DFT results

1. rhombohedral Zr3Mo3N4 (R32, No. 155), neutral interstitial N (N_{i}), 40-atom cell: optB88-vdW density of states N(E) averaged over approximately EF ± 0.4 eV 0.502 states/eV per atom
2. orthorhombic potassium manganate(VII) (Pnma, No. 62), (001) surface plane, 7.4 Å film: PET-MAD-S 1.6 (machine-learned potential) surface energy σ 0.2 J/m²
3. tetragonal La5NS4 (I4/mmm, No. 139), (110) surface plane, 11.5 Å film: HSE theoretical Eg 0.0 eV
4. YBiO3 (R-3): HSE length of lattice vector a 6.007 Å, cell parameter along the c axis 14.84 Å, density 7.430 g/cm³, average nearest-neighbor distance ⟨dNN⟩ 2.223 Å, shortest nearest-neighbor distance 2.222 Å
5. Sc3TiNi3Pd (C2/c): PET-OMat-S (machine-learned potential) polycrystalline shear modulus in the Voigt-Reuss-Hill approximation 36.03 GPa, E_VRH 97.79 GPa, maximum zone-centre phonon frequency ω_max of the modelled cell 288.2 cm-1, energy relative to the composition-weighted average of Sc3TiPd4 and Sc3TiNi4 in their I4/mmm forms 13.12 meV per atom, Poisson's ratio (Voigt–Reuss–Hill average) 0.357, longitudinal wave velocity of the polycrystalline aggregate 5.167 km/s
6. cubic manganese(II) hexafluorotitanate (Fm-3m, No. 225), (001) surface plane, 7.9 Å film: GGA-PBEsol net spin moment 0.6 Bohr magnetons per atom
7. CsCeCdSe3 (Cmcm), Rb substituting for Cs, 1 in 6: GGA-PBEsol theoretical widest DOS gap near the Fermi level EF 1.787 eV, theoretical E_gap (HOMO-LUMO) 0.057 eV [measured: undoped CsCeCdSe3 (orthorhombic, Cmcm): band gap 2.4 eV]
8. orthorhombic MnGaAl (Amm2, No. 38): GGA-PBEsol density of states N(E) averaged over approximately EF ± 0.4 eV 0.566 states/eV per atom, spin polarization around the Fermi energy 1.00 %, maximum local spin moment 1.370 μ_B
9. rhombohedral GaAl3As3Bi (R3m, No. 160): PET-OMAD-S (machine-learned potential) B0 57 GPa
10. HfZr2TiN4 (P-6m2), Cr substituting for Ti, 1 in 4: HSE (remark: doubtful: the cells may be in different spin or electronic states, so their differences needn't come from the stated change) density of states N(E) averaged over approximately EF ± 0.4 eV 0.136 states/eV per atom
11. orthorhombic scandium oxide chloride (Pmmn, No. 59): DFT-LDA theoretical lowest direct bandgap 4.064 eV
12. tetragonal FePtCu2 (I-4m2, No. 119), (100) surface plane, 5.5 Å film: GGA-PBEsol theoretical Eg 0.0 eV